Simulation summary

a shorted capacitor of polar (Pca21) Hf0.5Zr0.5O2 (001) between Ti-ended TiN(111) electrodes, 8 cation planes thick, ordered alloy, rock-salt TiN strained to fit the film, abrupt single-domain model, polarization counted from cubic fluorite, with 1/2 O removed and 1/2 N added for each outermost cation at its top interface, polarized toward the top interface, at the interface that the polarization points toward by r²SCAN+rVV10 (remark: not checked against measurements; the film became distorted at an interface; the film reconstructed here) -> max. height of film O above the film's terminating cation layer 1.60 Å
reaction Al(CH3CH(CH2)CH3)2(iPr-amd)* → Al(CH3CH(CH2)CH3)2* + iPr-amd* on Al-terminated NiAl(100), iPr-amd: N,N'-diisopropylacetamidinate by optB88-vdW//rev-vdW-DF2 (remark: the same calculation in rev-vdW-DF2 missed its lab check) -> E$_a$ from the adsorbed reactant 0.16 eV, apparent activation energy relative to the gas-phase reactant -2.06 eV
Si(100)-(2×1):H with one H bonded to each Si of every dimer, band of the antisymmetric deformation of CH3 bonded to C (mixed with the antisymmetric deformation of CH3 bonded to O; 4 modes per cell) at the reacting site after the step Si-H* + Hf(MeCp)2Me(OMe) → Si-Hf(MeCp)2(OMe)* + CH4, 1.2 nm² per periodic cell by PBEsol (remark: the product may have lower forms) -> intensity-weighted centroid of the harmonic frequencies 1425 cm⁻¹
Zr–O bond cleavage in Zr(OH)$_3$-OZr(OH)$_3$ (a cluster model of ZrO$_2$) by HF$_2$⁻ in aqueous solution, 1 M etchant, 3 more waters treated explicitly, bond from the metal to the incoming group forms first by ωB97M-V/C-PCM//B3LYP-D4 (remark: this method missed its lab check; the change with temperature is unreliable; the metal has fewer neighbors than in many solids, so may react far more easily than its film; the metal may hold too few waters; ωB97M-V's barriers on metals are below measured ones; forms with a further bridge, which can be much lower, were left out) -> decadic logarithm of the Eyring–Polanyi rate per bond in s⁻¹ at 80 °C with etchant at 1 mol dm⁻³ 6.1
perovskite-phase CaTiO$_3$ with 2 indium substituted for titanium and 1 oxygen vacancy for every 8 formula units, most stable configuration found, fully relaxed, P1 symmetry, pseudocubic a ≤ b ≤ c by PBEsol (remark: not checked against measurements; the cell is polar, so this may be a frozen ferroelectric's response; includes local shifts around the defects) -> ionic polarization P$_{ion}$ (nominal charges) 8.4 μC cm⁻²
Mo(110) covered by half a monolayer of O in 3-fold hollow sites with (2×1) periodicity, band of the symmetric Mo-S stretch of SH bonded to three Mo (one mode per cell) at the reacting site after the step H2S → SH* + H* (H2S dissociates at a bond to H), 1.1 nm² per periodic cell by r²SCAN+rVV10 (remark: such values missed their lab check in r2SCAN+rVV10; the product may have lower forms) -> harmonic frequency ω 303 cm⁻¹, harmonic frequency with H replaced by D 299 cm⁻¹
gas-phase addition Mo((CH3)3CN)2Cl2 + Si2H6 → Mo(SiH3NC(CH3)3)((CH3)3CN)(SiH3)Cl2 by PW6B95-D3(BJ)//ωB97X-D3(BJ) (remark: not checked against measurements) -> reaction enthalpy ΔH$_r$ (298 K) -61.5 kJ mol⁻¹
rearranged form of fluorinated α-Al2O3(1-102), with terminal F and bridging F, after replacing 4.9 O per nm² by 2 F each, 1.22 nm² slab cell by r²SCAN+rVV10 (remark: a rebuilt layer, which a real surface needn't reach; from a provisional projection) -> mean ICOHP of the intact back bonds to F before the modification (lifted surface Al bonded to 3 F of the added atoms) -5.14 eV, mean ICOHP of the intact back bonds to F after the modification (lifted surface Al bonded to 3 F of the added atoms) -4.31 eV
crystalline InAs (F-43m) containing 6.25 Hg_In impurities per hundred In sites (1.1×10²¹ cm⁻³), without spin-orbit coupling, r2SCAN+rVV10 cell size and shape kept as before doping, periodically spaced neutral dopants by r2SCAN (remark: the same calculation in HSE06 missed its lab check) -> computed doping-induced change in the separation of the host-like conduction and valence band edges -0.105 eV
COOH/Rh(100) by rev-vdW-DF2 -> Bader net charge Q$_{ads}$ -0.46 e, ΔΦ (after minus before adsorption) at one adsorbate per 1.16 nm² 0.03 eV, highest harmonic wavenumber of the adsorbate 3565 cm⁻¹
amorphous ternary oxide containing indium and zinc in a mole ratio of 1 to 3, O atom (neighbours Zn at 1.91 Å (which has 3 O), Zn at 1.97 Å (4 O), Zn at 2.02 Å (4 O), Zn at 2.03 Å (4 O); 2.91 Å from the defect) at an O vacancy holding one H (charge +1; as H on metal; the missing O was bonded to 1 In and 3 Zn; nearest metals Zn at 1.8 Å, Zn at 2.0 Å, In at 2.4 Å, Zn at 2.5 Å and Zn at 3.0 Å) by r²SCAN ΔSCF (remark: not checked against measurements; a learned potential made the glass; without the cell's charged background, about 0.2 eV higher per unit of positive charge) -> core-electron binding energy shift ΔCEBE of O 1s from the O mean in the defect-free film 0.31 eV
ZnO (P63mc) with P on 2.78% of the Zn sites (1.2×10²¹ cm⁻³), periodic array of neutral dopants, at the undoped r2SCAN lattice, site symmetry m, no spin-orbit coupling by LAK on r²SCAN geometries (remark: not checked against measurements; another form is close in energy, and other methods may prefer it) -> shift of the valence band maximum on doping, referenced to the host atomic cores 0.007 eV, Bloch character retained by the valence band edge 69 %, P character at the top of the valence band 0.0 %, doping-induced conduction band edge shift (aligned at the host cores) 0.254 eV, spectral weight retained by the conduction band edge 76 %, P share of the CB edge 8.6 %
SiGeSeTe in SnS-type monolayer form, Si and Se up, Ge and Te down, zero-polarization structure, full cell relaxation by r²SCAN+rVV10 (remark: not checked against measurements; the gap closes away from the polar form, so it's sensitive to the k-mesh) -> total-energy difference E − E(polar) 208.46 meV per 4-atom cell
bixbyite Y$_2$O$_3$, (O$_{\mathrm{i}}$–H$_{\mathrm{i}}$) defect complex, charge 0, spin 1/2, about C1 symmetry, nucleus: O with 1 O at 2.23 Å and 4 Y at 2.25 to 2.47 Å, part of the defect and with the most spin by HSE06 (remark: this charge is never the stable one) -> smallest-magnitude principal value of the ¹⁷O hyperfine tensor 42.2 MHz, ¹⁷O HFC principal value A$_{ii}$ (second largest in magnitude) 43.3 MHz, principal component of A(¹⁷O) with the largest absolute value -245 MHz, core contribution to the ¹⁷O Fermi contact term 81.8 MHz
Ge-I, (P$_{\mathrm{Ge}}$–As$_{\mathrm{Ge}}$) defect complex, spin-polarized, total moment 0 μB at charge state +2 and 1 μB at charge state +1 by HSE06 (remark: the pair isn't bound at some charges; from an extrapolated curve; such values missed their lab check) -> relaxation energy in charge state +1, from the equilibrium geometry of charge state +2 0.22 eV, S (q = +1, from the q = +2 geometry) 16
N–O bond cleavage in adsorbed NO on Ir(100), leaving N* and O* by optB88-vdW//rev-vdW-DF2 (remark: the same calculation in rev-vdW-DF2 missed its lab check) -> E$_a$ from the adsorbed reactant 0.26 eV
4H-SiC (P6$_3$mc, No. 186), W$_{\mathrm{C}}$, 4H phase, off-center W_C(h) in the +2 charge state, akin to a vacancy-interstitial complex by r2SCAN -> on-site spring constant k$_{min}$ of tungsten in the most compliant direction 23.4 eV/Å², on-site force constant of W along the intermediate principal axis 38.7 eV/Å², on-site spring constant k$_{max}$ of tungsten in the direction of greatest stiffness 40.6 eV/Å²
C_2O≡Si• center near the SiO$_2$/3C-SiC(001) interface, 0.8 Å into the 3C-SiC from interface 1, total charge 0, reaction: Si• + H2O → Si-OH + H by RPBE (remark: one path at one site in one model; the bonds that change differ from those named; not checked against measurements) -> relative energy of the initial state (zero: separated neutral dangling bond and H$_2$O gas molecule) 0.31 eV
Nb_n cluster (n = 5) on silylated α-cristobalite SiO$_2$(101) (OSiMe3 coverage 2.4 nm⁻², OH coverage 2.4 nm⁻²), putative global minimum, unreacted with the surface by rev-vdW-DF2 (remark: the same calculation in r2SCAN+rVV10 missed its lab check; may include a change of the surface itself; an atom lies within the surface; rests on an intact structure that is metastable against reacting with the surface; the program warned about an electronic state) -> binding energy per atom relative to free atoms (positive = bound) 4.51 eV
amorphous phase of In-Ga-Zn-O with 3:2:1 cation stoichiometry, O atom (neighbours In at 2.04 Å (which has 5 O), In at 2.07 Å (5 O), In at 2.28 Å (7 O); 3.88 Å from the defect) at an O vacancy with one H 2.9 Å away (charge -1; as H on metal; the missing O was bonded to 1 In, 1 Ga and 2 Zn; the metals nearest to the vacant site are Ga at 1.7 Å, In at 1.9 Å, Zn at 2.2 Å, Zn at 2.3 Å and In at 3.6 Å) by LAK ΔSCF on r²SCAN geometries (remark: not checked against measurements; a learned potential made the glass; it may ionize in a larger cell; metals trap two of the electrons, and in HSE06 such forms are almost never as stable as charge +1; without the cell's charged background, about 0.2 eV higher per unit of positive charge) -> core-electron binding energy shift ΔCEBE of O 1s from the O mean in the defect-free film -0.83 eV
SiH3N(CH3)2 adsorbed on Si-terminated CoSi2(111) precovered with 4.0 (Cp) per nm², 1.49 nm² cell by optB88-vdW//rev-vdW-DF2 (remark: the same calculation in rev-vdW-DF2 missed its lab check on clean surfaces; an adsorbed state may be short-lived; the layer has a lower arrangement that the search missed; the clean surface's cell may differ in width; it binds differently on the clean surface) -> adsorption energy penalty vs. the clean surface (positive = weaker binding) 0.34 eV
free-standing (001) slab of monoclinic (P21/c) HfO$_2$ with 6 cation layers, 2×1 cell, bare, 1 Nb on Hf sites and 1 N on O sites per 53 Å² cell, dopants in the second cation layer by r²SCAN on r²SCAN+rVV10 geometries (remark: not checked against measurements) -> Nb dopant solution energy vs. monoclinic NbON taken in and monoclinic HfO$_2$ expelled 0.445 eV per Nb, ΔE$_{vac}$(doped) − ΔE$_{vac}$(undoped) with ΔE$_{vac}$ taken as dopant-side face minus far face -0.15 eV
clean hexagonal La$_2$O$_3$(0001), C atom (bonded to 3 H and N; one of 2 alike) of intact adsorbed SiMe3(NMe2), coverage = 0.83/nm2 by PBEsol ΔSCF on r²SCAN+rVV10 geometries (remark: its lab check passed, but had no case like this; a little less sure, as it converged slowly) -> C 1s BE (vs. E$_{vac}$ of the adsorbate-free surface, one-point calibration to experiment) 290.37 eV
cubic Mg$_3$CdTe$_4$ (P$\bar{4}$3m, No. 215), Ca$_{\mathrm{Mg}}$, ordered alloy by DD-RSH-CAM -> nearest-neighbor Ca-Te distance (charge state +2) 2.93 Å, off-center distance of the Ca dopant, charge state +2 0.80 Å, nearest-neighbor Ca-Te distance (charge state 0) 3.02 Å, off-center distance of the Ca dopant, charge state 0 0.02 Å
HfSiO4 (I41/amd), Sc on Hf's site, charge -1 by r2SCAN (remark: such values missed their lab check, which had only other elements; the frozen core may make Hf's shifts 10 to 20% too large) -> Hf 4f binding-energy shift from the defect-free crystal in the initial-state approximation (average of 4 atoms 3.6 Å from the defect center) -0.36 eV
wurtzite ZnS with Ca on 4.17% of the cation sites, stress-free, one quasi-random Zn46Ca2S48 cell by r²SCAN+rVV10 (remark: not checked against measurements) -> static relative permittivity ε$_r$ normal to c at constant strain 8.19, clamped static relative permittivity along the c axis 8.73, in-plane optical dielectric constant (perpendicular to c) 5.33, extraordinary component of the high-frequency dielectric tensor, E ∥ c 5.44
amorphous phase of In-Ga-Zn-O with 2:1:3 cation stoichiometry, Zn atom (bonded to 4 O at 1.95 to 2.05 Å), pristine, quenched model 3 by r2SCAN (remark: such values missed their lab check; a learned potential made the glass) -> ⁶⁷Zn C_Q -17.4 MHz, asymmetry parameter η of the electric field gradient tensor 0.64
amorphous ternary oxide containing gallium and zinc in a mole ratio of 5 to 1, Ga atom (with a share of the trapped electrons; neighbours O at 1.90, 1.91 and 1.91 Å; nearest metal Ga at 2.47 Å; 1.51 Å from the defect) at an O vacancy with one H 2.8 Å away (charge -1; as H on metal; the missing O was bonded to 3 Ga; the metals nearest to the vacant site are Ga at 1.5 Å, Ga at 1.6 Å, Ga at 2.3 Å, Ga at 2.9 Å and Ga at 3.1 Å) by r²SCAN ΔSCF (remark: not checked against measurements; a learned potential made the glass; metals trap two of the electrons; without the cell's charged background, about 0.2 eV higher per unit of positive charge) -> core-electron binding energy shift ΔCEBE of Ga 2p from the Ga mean in the defect-free film -0.71 eV
zinc blende GaP (F$\bar{4}$3m, No. 216), (Si$_{\mathrm{Ga}}$–N$_{\mathrm{P}}$) defect complex, charge 0, spin 1/2, about Cs symmetry, nucleus: P with 4 Ga at 2.36 to 2.38 Å, 6.13 Å from the atom with the most spin, mean of 2 alike by DD-PBE0 on HSE06 geometries (remark: probably depends on the cell's size) -> spin-up minus spin-down electron count in the atom's Voronoi cell 0.014 electrons
[Mn(C$_6$H$_4$O$_2$)(OH)(H$_2$O)$_2$]− in water, distorted trigonal bipyramidal, sextet, ligand bound by 2 phenolic O; ligand, in any protonation state: catecholate by B3LYP-D4/C-PCM with no outer waters -> O–H bond length for the most positively charged H 0.971 Å, ZPVE 378.6 kJ mol⁻¹, CN(Mn) 5
gaseous Co(allyl)(CO)3, name: (allyl)tricarbonylcobalt by binary-encounter-Bethe (BEB) theory on Hartree-Fock orbitals with an ωB97M-V threshold (remark: not checked against measurements; its ionization threshold is unsure) -> ⟨σ$_{ion}$ v⟩ for Maxwellian electrons at kT_e = 2 eV 4.8e-16 m³/s, ⟨σ$_{ion}$ v⟩ for Maxwellian electrons at kT_e = 3 eV 3e-15 m³/s
amorphous ternary oxide containing indium and gallium in a mole ratio of 1 to 2, O atom (neighbours Ga at 1.91 Å (which has 4 O), Ga at 1.92 Å (4 O), In at 2.26 Å (5 O); 1.64 Å from the defect) at an O vacancy (charge +2; the missing O was bonded to 3 Ga; nearest metals Ga at 1.9 Å, Ga at 2.1 Å, Ga at 2.4 Å, Ga at 3.1 Å and In at 3.3 Å) by LAK with a full core hole on r²SCAN geometries (remark: such values missed their lab check; a learned potential made the glass) -> E$_{onset}$(with defect) − E$_{onset}$(without defect) for the same atom's O K-edge absorption 0.81 eV, O K-edge XANES centroid shift (same atom, with defect minus without) -0.07 eV